Formula; Space group; Case; Functional; Remark; Result; experimental value
Ti2NbAl5; Pmm2; -; MACE-MPA-0 (machine-learned potential); without LO-TO splitting; top optical phonon 351 cm⁻¹; -
Ag2ZnGeSeS3; Cm; -; r2SCAN; -; "density 4.946 g/cm³; mean distance to the nearest neighbour 2.343 Å; lattice constant a 7.690 Å; lattice constant b 7.557 Å; lattice constant c 7.212 Å; β of the conventional cell 122.1 °"; -
CeScSi; I4/mmm; -3% biaxial strain in the (001) plane, other dimensions held; HSE06; doubtful; "energy relative to the unstrained cell 26.00 meV/atom; mean in-plane stress, positive in tension -5.888 GPa"; -
TiMoN; P4/nmm; at the lattice parameters of HfMoN; WC; -; computed band gap 0.00 eV; -
RbSe3Br; R3m; -; LAK; doubtful; hole mass (harmonic mean over directions) 2.560 m_e; -
pyrochlore Sc2Si2O7; Fd-3m; -; PBEsol; -; "mean electronic relative permittivity 4.459; long-wavelength refractive index (mean over directions) 2.112; birefringence (extraordinary less ordinary index) 0.000"; Sc2Si2O7 (thortveitite, C2/m): refractive index = 1.756 (single crystal, at 589 nm, least principal value)
Ba2RuTaO6; Fm-3m; -; PBEsol; -; "density of states within about 0.2 eV of the Fermi level 0.364 states/eV per atom; spin polarisation near the Fermi level -70.47 %; shear modulus (Hill average) 96.11 GPa; Young's modulus (Hill average) 246.3 GPa; elastic constant C11 353.5 GPa; elastic constant C12 104.9 GPa"; -
InAl4PAs4; R3m; (0001) plane strained biaxially by +3%, remaining dimensions unchanged; mBEEF; -; computed band gap 1.41 eV; -